Computed values

Compound  Symmetry  Case  Theory  Result
FeAs2  Pnnm  -  DFT-PBEsol  maximum distance from Fe to its first-shell neighbors 2.353 Å
marcasite-type FeSe₂  -  at 4 GPa  DFT-PBEsol  maximum distance from Fe to its first-shell neighbors 2.324 Å; relative change in volume ΔV/V0 -2.655 %
orthorhombic FeS₂  -  at 10 GPa  DFT-PBEsol  maximum distance from Fe to its first-shell neighbors 2.177 Å; relative change in volume ΔV/V0 -4.982 %